## wet-etch step in which HCl in water breaks the In-N bond of the InN cluster model In(OH)<sub>2</sub>(H<sub>2</sub>O)-NHIn(OH)<sub>2</sub>(H<sub>2</sub>O), explicit solvation by 3 extra waters, 1 molar etchant in preassociated form, bond from metal to entering group formed first
PBE0-D3(BJ)/SMD//B3LYP-D4 results
remark: this method missed its lab check; includes the metal's uptake of water; the metal may hold too few waters; forms with a further bridge, which can be much lower, were left out
Gibbs energy change ΔG for forming the prereaction complex from the separated reactants at 25 °C: -77.8 kJ mol⁻¹
ΔG‡(TS1) vs. separated reactants (In–Cl formation, 25 °C): -61.5 kJ mol⁻¹
Gibbs free energy of the intermediate (bond intact, new non-water ligand on the metal) relative to the separated reactants at 25 °C: -95.3 kJ mol⁻¹
Gibbs free energy of TS2 (In–N bond cleavage with H transfer) relative to the separated reactants at 25 °C: -40.4 kJ mol⁻¹
ΔG of the product complex vs. separated reactants (25 °C): -107.5 kJ mol⁻¹

## wet-etch step in which H<sub>3</sub>PO<sub>4</sub> in water breaks the Ga-P bond of the GaP cluster model Ga(OH)<sub>2</sub>(H<sub>2</sub>O)-PH<sub>2</sub>, 4 additional explicit waters, etchant concentration 1 mol/L, via initial coordination of the entering group to the metal
LC-ωPBE-D3(BJ)/SMD//B3LYP-D4 results
remark: this method missed its lab check; includes the metal's uptake of water; the metal may hold too few waters
Gibbs energy change ΔG for forming the prereaction complex from the separated reactants at 25 °C: -23.2 kJ mol⁻¹
ΔG‡(TS1) vs. separated reactants (Ga–O formation, 25 °C): 1.1 kJ mol⁻¹
ΔG for forming the first intermediate, with the bond unbroken and a new non-water ligand on the metal, from the separate reactants at 25 °C: -37.5 kJ mol⁻¹
Gibbs energy ΔG of transition state 2 (transfer of hydrogen) relative to the infinitely separated reactants at 25 °C: 18.2 kJ mol⁻¹
G<sub>rel</sub> of intermediate 2 after coordination of a new non-water ligand to the metal and before bond cleavage (25 °C, reference: separated reactants): -15.8 kJ mol⁻¹
ΔG of the product complex vs. separated reactants (25 °C): -38.0 kJ mol⁻¹

## aqueous oxidation of the Ge-Ge bond of GeH3-GeH3 (a cluster model of germanium) by peracetic acid with HF, +3 explicit H2O, [preassociated etchant] = 1 M, one-step oxidation
LC-ωPBE-D3(BJ)/SMD//B3LYP-D4 results
remark: this method missed its lab check
Gibbs energy change ΔG for forming the prereaction complex from the separated reactants at 25 °C: 24.6 kJ mol⁻¹
ΔG‡ relative to separated reactants for 2 Ge-O bonds forming, Ge-Ge bond breaking, O-O bond breaking and H transfer, 25 °C: 183.1 kJ mol⁻¹
ΔG of the product complex vs. separated reactants (25 °C): -345.2 kJ mol⁻¹

## aqueous cleavage of the Si-O bond of Si(CH=CH2)(CH3)2-OSiH3 (a cluster model of a silylated oxide or low-k film) by acid hydrolysis with H3O⁺, extra explicit H2O: 3, etchant: 1 mol/L, pathway: direct, no adduct
PBE0-D3(BJ)/SMD//B3LYP-D4 results
remark: this method missed its lab check; probably too high, as the hydronium must stay beside the bond
Gibbs energy change ΔG for forming the prereaction complex from the separated reactants at 25 °C: 27.8 kJ mol⁻¹
TS ΔG relative to infinitely separated reactants, Si-O bond formation, Si-O bond cleavage and H transfer, 25 °C: 95.0 kJ mol⁻¹
ΔG of the product complex vs. separated reactants (25 °C): 39.2 kJ mol⁻¹

## Ti–N bond scission in Ti(OH)<sub>3</sub>-NHTi(OH)<sub>3</sub> (oxidized Ti nitride surface cluster) by aqueous H<sub>2</sub>O<sub>2</sub> with retention of the O–O bond, 3 additional explicit waters, etchant concentration 1 mol/L, via initial coordination of the entering group to the metal
ωB97M-V/C-PCM//B3LYP-D4 results
remark: this method missed its lab check; includes the metal's uptake of water; the metal may hold too few waters; forms with a further bridge, which can be much lower, were left out
Gibbs energy change ΔG for forming the prereaction complex from the separated reactants at 25 °C: -23.0 kJ mol⁻¹
ΔG‡(TS1) vs. separated reactants (Ti–O formation, 25 °C): -26.1 kJ mol⁻¹
ΔG for forming the first intermediate, with the bond unbroken and a new non-water ligand on the metal, from the separate reactants at 25 °C: -38.4 kJ mol⁻¹
Gibbs energy ΔG of transition state 2 (transfer of hydrogen) relative to the infinitely separated reactants at 25 °C: -27.0 kJ mol⁻¹
G<sub>rel</sub> of intermediate 2 after coordination of a new non-water ligand to the metal and before bond cleavage (25 °C, reference: separated reactants): -58.0 kJ mol⁻¹
Gibbs energy ΔG of transition state 3 (hydrogen transfer step) with respect to infinitely separated reactants at 25 °C: -51.6 kJ mol⁻¹

## OH⁻(aq) with N(CH<sub>3</sub>)<sub>4</sub>⁺(aq) cleaving the Si-Si bond of SiF<sub>2</sub>-Si on an edge of a ten-atom silicon cluster capped with H modelling a (100) surface, 3 additional explicit water molecules, 1 M preassociated etchant, associative pathway
r2SCAN-D4/SMD//B3LYP-D4 results
remark: this method missed its lab check
Gibbs energy change ΔG for forming the prereaction complex from the separated reactants at 25 °C: 28.2 kJ mol⁻¹
ΔG of the first intermediate (adduct) vs. separated reactants at 25 °C: -51.9 kJ mol⁻¹
ΔG‡ of TS2 (Si–Si scission, 25 °C) measured from the separated reactants: -31.9 kJ mol⁻¹
Gibbs energy of the 2nd intermediate with respect to the infinitely separated reactants at 25 °C (bond ruptured, new group attached to the centre): -45.4 kJ mol⁻¹
Gibbs energy ΔG of transition state 3 (hydrogen transfer step) with respect to infinitely separated reactants at 25 °C: -52.3 kJ mol⁻¹
ΔG of the product complex vs. separated reactants (25 °C): -145.6 kJ mol⁻¹

## HF<sub>2</sub>⁻ attack on the Ge-Ge bond of Ge(OGeH<sub>3</sub>)<sub>3</sub>-GeH<sub>3</sub> in aqueous solution (cluster model of native-oxide-covered germanium), explicit solvation by 3 further H2O, 1 mol dm⁻³ etchant, by an associative mechanism
r2SCAN-D4/SMD//B3LYP-D4 results
remark: this method missed its lab check
Gibbs energy change ΔG for forming the prereaction complex from the separated reactants at 25 °C: 15.2 kJ mol⁻¹
ΔG‡(TS1) vs. separated reactants (Ge–F formation, 25 °C): 53.6 kJ mol⁻¹
ΔG of the first intermediate (adduct) vs. separated reactants at 25 °C: 24.9 kJ mol⁻¹
Gibbs energy of the 2nd intermediate with respect to the infinitely separated reactants at 25 °C (bond ruptured, new group attached to the centre): 126.0 kJ mol⁻¹
Gibbs energy ΔG of transition state 3 (hydrogen transfer step) with respect to infinitely separated reactants at 25 °C: 120.8 kJ mol⁻¹
ΔG of the product complex vs. separated reactants (25 °C): -10.9 kJ mol⁻¹

## acid hydrolysis of the Si–N bond in the SiCN cluster model SiF<sub>3</sub>-N(CH<sub>3</sub>)SiH<sub>3</sub> by aqueous H<sub>3</sub>O⁺, explicit solvation by 3 further H2O, 1 mol dm⁻³ etchant, by an associative mechanism
r2SCAN-D4/SMD//B3LYP-D4 results
remark: this method missed its lab check
Gibbs energy change ΔG for forming the prereaction complex from the separated reactants at 25 °C: 32.4 kJ mol⁻¹
ΔG of the first intermediate (adduct) vs. separated reactants at 25 °C: 54.5 kJ mol⁻¹
Gibbs energy ΔG of transition state 2 (transfer of hydrogen) relative to the infinitely separated reactants at 25 °C: 53.2 kJ mol⁻¹
ΔG(IM2) relative to isolated reactants (adduct, T = 25 °C): 13.5 kJ mol⁻¹
G<sub>rel</sub> of the 3rd intermediate (adduct, T = 25 °C, zero at isolated reactants): -4.3 kJ mol⁻¹
ΔG of the product complex vs. separated reactants (25 °C): -45.2 kJ mol⁻¹

## Si–Ge bond oxidation in SiH<sub>2</sub>(GeH<sub>3</sub>)-GeH<sub>3</sub> (SiGe cluster model) by aqueous H<sub>2</sub>O<sub>2</sub>, stepwise oxidative pathway, 1 M etchant, 6 added explicit waters
r2SCAN-D4/SMD//B3LYP-D4 results
remark: this method missed its lab check
Gibbs energy change ΔG for forming the prereaction complex from the separated reactants at 25 °C: 28.5 kJ mol⁻¹
ΔG(INT) vs. separated reactants (adduct, 25 °C): 76.6 kJ mol⁻¹
ΔG<sub>TS2</sub> relative to the separated reactants, concerted Ge-O formation, Si-Ge and O-O scission and 3 H transfers, 25 °C: 77.9 kJ mol⁻¹

## aqueous-phase reaction of F⁻ with Si(OH)<sub>3</sub>-SiH<sub>2</sub>SiH<sub>3</sub> (Si cluster model) that breaks the Si-Si bond, explicit solvation by 3 further H2O, 1 mol dm⁻³ etchant, by an associative mechanism
LC-ωPBE-D3(BJ)/SMD//B3LYP-D4 results
remark: this method missed its lab check
Gibbs energy change ΔG for forming the prereaction complex from the separated reactants at 25 °C: 15.9 kJ mol⁻¹
ΔG‡(TS1) vs. separated reactants (Si–F formation, 25 °C): 48.2 kJ mol⁻¹
ΔG of the first intermediate (adduct) vs. separated reactants at 25 °C: 28.0 kJ mol⁻¹
ΔG‡ of TS2 (Si–Si scission, 25 °C) measured from the separated reactants: 60.8 kJ mol⁻¹
Gibbs energy of the 2nd intermediate with respect to the infinitely separated reactants at 25 °C (bond ruptured, new group attached to the centre): 37.8 kJ mol⁻¹
Gibbs energy ΔG of transition state 3 (hydrogen transfer step) with respect to infinitely separated reactants at 25 °C: 42.5 kJ mol⁻¹

## the aqueous cleavage of the Si-O bond of SiF3-OSi(OH)3 (a cluster model of SiO2) by acid hydrolysis with H3O⁺, no further explicit waters, etchant at 1 mol/L, associative path
r2SCAN-D4/SMD//B3LYP-D4 results
remark: this method missed its lab check; with so few waters the separated reactants lie too high, so the etchant seems too reactive
Gibbs energy change ΔG for forming the prereaction complex from the separated reactants at 25 °C: 2.0 kJ mol⁻¹
Gibbs free energy difference ΔG at 25 °C of transition state 1 (Si-O formation accompanied by H transfer) with respect to the sum of the isolated reactants: 108.7 kJ mol⁻¹
ΔG(INT) vs. separated reactants (adduct, 25 °C): 68.0 kJ mol⁻¹
Gibbs free energy of TS2 (Si–O bond cleavage with H transfer) relative to the separated reactants at 25 °C: 69.6 kJ mol⁻¹
ΔG of the product complex vs. separated reactants (25 °C): 49.4 kJ mol⁻¹

## aqueous oxidation of the Si-Sb bond of Si(OH)3-SbH2 (a cluster model of antimony-doped silicon) by H2O2, stepwise oxidative pathway, 1 M etchant, 3 added explicit waters
r2SCAN-D4/SMD//B3LYP-D4 results
remark: this method missed its lab check
Gibbs energy change ΔG for forming the prereaction complex from the separated reactants at 25 °C: 11.1 kJ mol⁻¹
ΔG(INT) vs. separated reactants (adduct, 25 °C): 53.0 kJ mol⁻¹
ΔG(isolated reactants → TS2) at 25 °C (Sb-O formation, Si-Sb and O-O cleavage and H transfer in TS2): 50.3 kJ mol⁻¹
ΔG of the product complex vs. separated reactants (25 °C): -420.1 kJ mol⁻¹